First-principles data

Formula, Symmetry, Functional, Hole effective mass mh* at 9° to the [1−10] axis [m_0], Hole effective mass mh* at 15° to the [11−1] axis [m_0], Hole effective mass mh* at 21° to the [011] axis [m_0]
C7H6ClNO4S, #2, r2SCAN+rVV10, 6.7, 15, 25